2H-MoS2 in P63/mmc, interstitial H, net spin 0 μB at charge +1 and 1 μB at charge 0 / r2SCAN (remark: this method missed its lab check) / (+/0) defect level above the top of the valence band: 0.66 eV / (+/0) defect level below the bottom of the conduction band: 0.33 eV
non-crystalline In-Zn oxide of metal composition In:Zn = 2:1, O atom (bonded to 4 In at 2.11 to 2.24 Å) (the higher in coupling of 2 such), defect-free quenched configuration #7 / r2SCAN with semicore states (remark: such values missed their lab check; a learned potential made the glass) / nuclear quadrupole coupling constant C_Q of ¹⁷O: 3.44 MHz
non-crystalline In-Zn oxide of metal composition In:Zn = 1:2, Zn atom (neighbours O at 1.92, 1.93 and 1.94 Å; H at 1.64 Å; nearest metal In at 2.92 Å; 1.64 Å from the defect) at an O vacancy holding one H (charge +1; as H on metal; the missing O was bonded to 2 In and 1 Zn; nearest metals Zn at 1.8 Å, In at 2.0 Å, In at 2.3 Å, In at 3.2 Å and Zn at 3.5 Å) / HSE06 on r2SCAN geometries (remark: such values missed their lab check; a learned potential made the glass; the sign means little, as η is near 1) / C_Q(⁶⁷Zn): -10.1 MHz / η (EFG): 0.99
CuAu-I ordered InGaAs₂ in P4̄m2, #115, point defect Cr(Ga), alloy with ordered site occupancies, energetically preferred defect structure taken separately for each charge / r2SCAN (remark: not checked against measurements) / relaxation volume (charge state -1, electron reservoir at the VBM): 1.7 Å3 / V_rel (q = -1, EF = CBM): -13.7 Å3 / change in formation energy per unit tensile biaxial strain in the (001) plane for charge state -1 with the Fermi level at the valence band maximum: -48 meV/% / uniaxial-stress strain coefficient of the formation energy along [100], indexed in the tetragonal cell, tensile strain positive, q = -1, Fermi energy at the valence-band edge: -24 meV/%
an O vacancy with added Cl near the interface of orthorhombic HfO2(100) on amorphous SiO2, 0.3 Å into the orthorhombic HfO2 from interface 1 / HISS (remark: one site in one model; includes a wider rearrangement of the stack; the same calculation in HSE06 missed its lab check) / defect charge transition energy (+1/-1) above the valence band edge of orthorhombic HfO₂: 5.17 eV
amorphous In-Ga-Zn oxide (In:Ga:Zn = 1:2:1), O atom (bonded to 1 In and 2 Ga; 3.98 Å from the defect) at interstitial H (charge -1; as a hydroxyl; nearest metals Ga at 2.4 Å, Zn at 2.6 Å, In at 3.0 Å, Ga at 3.1 Å and Ga at 3.5 Å) / LAK on r2SCAN geometries (remark: such values missed their lab check; a learned potential made the glass; it may ionize in a larger cell; metals trap two of the electrons, and in HSE06 such forms are almost never as stable as charge +1) / nuclear quadrupole coupling constant C_Q of ¹⁷O: -4.80 MHz
elementary step *Si₂Cl₆ → *SiCl₂SiCl₃ + *Cl on the Ni/Si-terminated (010) facet of NiSi in the cell setting with b < a < c / RPBE//rev-vdW-DF2 (remark: not checked against measurements) / reaction energy E_rxn, non-interacting separate adsorbates: -0.75 eV
fluorinated bixbyite In2O3(111), with 3.4 F per nm², ligand transfer F* + HBr → Br* + HF, which hands Br to a top In atom (originally bonded to 3 O and 3 F), 1.78 nm² cell / transition-state theory on rev-vdW-DF2//r2SCAN+rVV10 (remark: r2SCAN+rVV10 missed its lab check on barriers; a barrierless path may exist; the reagent may bind far more strongly at the surface's O) / log10 of the rate constant (s⁻¹) from the adsorbed state at 150 °C: 6.7 / log10 of the rate constant (s⁻¹) from the adsorbed state at 250 °C: 7.6